Calculated properties

According to r²SCAN, trigonal CdTiN2 (P3m1, No. 156) (in the unit cell of ZnTiN2) (remark: doubtful) has a mean electron mass of 0.99 m_e.